| crystal | space group | case | method | atomic volume [Å3/atom] |
|---|---|---|---|---|
| Pt2Cu3Al5 | P4/mmm, no. 123 | under biaxial strain of -0.75% in the (001) plane | PET-OMat-S (machine-learned potential) | 14 |